DFT results

formula & symmetry & case & theory & remark & result \\
\hline
Ge$_{3}$Si & Pmm2 & indium at the germanium position (next to 4 Ge), 1 in 24 & DFT (LDA) & doubtful: it includes the strain energy of another functional's geometry & substitutional energy 0.6 eV \\
Ra$_{2}$CuPoO$_{6}$ & Fm$\bar{3}$m & bromine at the polonium position, 1 in 4 & DFT-PBEsol & - & substitutional energy 3.4 eV \\
BaSbO$_{2}$Cl & Cmcm & - & MACE-MPA-0+D3(BJ) (machine-learned potential) & - & E$_{form}$ -2.3 eV per atom \\
IrAu$_{2}$Zn$_{5}$ & C2/m & neutral vacancy on the gold sublattice, 32-atom cell & DFT-PBEsol & - & density of states N(E) averaged over approximately E$_{F}$ ± 0.4 eV 0.300 states/eV per atom \\
CoNi3Cu2 & P3m1 & (11-20) surface, 4.9 Å film & PET-OMat-S (machine-learned potential) & - & γ$_{surf}$ 2.2 J m-2 \\
PdTa$_{2}$S$_{4}$Se$_{2}$ & C2/m & - & MS1 & doubtful: it includes the strain energy of another functional's geometry & E$_{form}$ -0.8 eV per atom \\
Pb$_{2}$CdS$_{3}$ (001) & Cmcm & 8.7 Å film & DFT-HSE06 & - & γ$_{surf}$ 0.2 J m-2 \\
WCr$_{4}$ & I4/m & - & DFT-PBEsol & - & volume 12 Å3/atom \\
Pd2AuGa2 & P4/mbm & (100) surface, 10.7 Å film & DFT (LDA) & - & workfunction 5.2 eV \\
Ti$_{5}$In$_{2}$Sb & I4/mmm & neutral native antimony interstitial, 32-atom cell & GAM & - & density of states N(E) averaged over approximately E$_{F}$ ± 0.4 eV 0.932 states/eV per atom \\
Y$_{2}$IrRh$_{3}$Ge$_{4}$ & C222 & silicon at the germanium position (next to 1 Ge and 4 Rh), 1 in 12 & DFT-r2SCAN & - & density of states N(E) averaged over approximately E$_{F}$ ± 0.4 eV 0.434 states/eV per atom \\
Sc$_{5}$Sb$_{4}$Se & Immm & - & DFT-PBEsol & - & density of states N(E) averaged over approximately E$_{F}$ ± 0.2 eV 0.271 states/eV per atom; isotropic shear modulus μ (Hill approximation) 42.13 GPa; E$_{VRH}$ 106.4 GPa; ν$_{H}$ 0.263; longitudinal wave speed c$_{L}$ in a polycrystal 4.839 km s⁻¹; aggregate shear-wave velocity V$_{S}$ 2.745 km s⁻¹ \\
La5PSb4 & I4/mmm & - & MVS & - & density of states N(E) averaged over approximately E$_{F}$ ± 0.4 eV 0.083 states/eV per atom \\
Ti3InN & C2/m & - & PET-OMAD-S (machine-learned potential) & - & K$_{0}$ 129 GPa \\
LaNiCu$_{2}$ (001) & P$\bar{1}$ & 12.0 Å film & MACE-MPA-0 (machine-learned potential) & - & γ$_{surf}$ 0.8 J m-2 \\
CuAgAl$_{2}$S$_{2}$Te$_{2}$ & P1 & - & DFT-r2SCAN & - & m$_{h}$* (harmonic average over directions) 0.450 m₀; isotropic shear modulus μ (Hill approximation) 25.22 GPa; E$_{VRH}$ 66.66 GPa; mixing enthalpy with respect to Cc CuAlSTe and Cc AgAlSTe 9.529 meV per atom; ν$_{H}$ 0.322; longitudinal wave speed c$_{L}$ in a polycrystal 4.506 km s⁻¹ \\